Calculated properties

trigonal Ba₂GaO₃ (P3̄1m) | DFT-r2SCAN | heat of formation -2.4 eV atom⁻¹
tetragonal Co₅Ga₈ (P4/mmm) | DFT-r2SCAN | heat of formation -0.2 eV atom⁻¹
triclinic Te₄SO₄ (P1), no spin | r2SCAN+rVV10 | heat of formation -0.7 eV atom⁻¹
beta-Mn-type Mo₃Re₂C | DFT-r2SCAN | heat of formation 0.0 eV atom⁻¹
YNb3O6 (R32) | DFT-r2SCAN | heat of formation -3.0 eV atom⁻¹
tetragonal Ba₂CuN₂ (I4/mmm) | DFT-r2SCAN | heat of formation -0.5 eV atom⁻¹
monoclinic ZrVSbO₇ (P2/c) | r2SCAN+rVV10 | heat of formation -2.5 eV atom⁻¹
MgB3N3Se (P-3) | DFT-r2SCAN | heat of formation -1.4 eV atom⁻¹